Calculated properties

We ran scalar-relativistic LDA on the F + Co system (two neutral atoms in free space) (lowest electronic state found, relative to the separate atoms) (remark: not checked against measurements) and found that its pair potential V(r) at r = 0.125 Å is 11654.4 eV, its pair potential V(r) at r = 0.15 Å is 8409.9 eV, its pair potential V(r) at r = 0.2 Å is 4763.5 eV, its pair potential V(r) at r = 0.25 Å is 2956.9 eV, its pair potential V(r) at r = 0.3 Å is 1975.2 eV and its pair potential V(r) at r = 0.35 Å is 1377.5 eV. When an isolated pair of neutral Mg and Lu atoms (lowest electronic state found, relative to the separate atoms) is calculated with scalar-relativistic CCSD(T) (remark: not checked against measurements), the pair potential V(r) at r = 0.6 Å is 670.9 eV, the pair potential V(r) at r = 0.7 Å is 387.7 eV, the pair potential V(r) at r = 0.8 Å is 239.2 eV, the pair potential V(r) at r = 0.9 Å is 156.4 eV, the pair potential V(r) at r = 1 Å is 105.4 eV and the pair potential V(r) at r = 1.1 Å is 71.92 eV. We ran scalar-relativistic LDA on the Rh + Te system (two neutral atoms in free space) (lowest electronic state found, relative to the separate atoms) (remark: not checked against measurements) and found that its pair potential V(r) at r = 1.4 Å is 40.75 eV, its pair potential V(r) at r = 1.5 Å is 23.99 eV, its pair potential V(r) at r = 1.6 Å is 13.11 eV, its pair potential V(r) at r = 1.8 Å is 1.683 eV, its pair potential V(r) at r = 2 Å is -2.727 eV and its pair potential V(r) at r = 2.2 Å is -4.309 eV. We ran scalar-relativistic ωB97M-V on the He + Te system (two neutral atoms in free space) (lowest electronic state found, relative to the separate atoms) (remark: not checked against measurements) and found that its pair potential V(r) at r = 2.4 Å is 0.321 eV, its pair potential V(r) at r = 2.6 Å is 0.162 eV, its pair potential V(r) at r = 2.8 Å is 0.079 eV and its pair potential V(r) at r = 3 Å is 0.037 eV.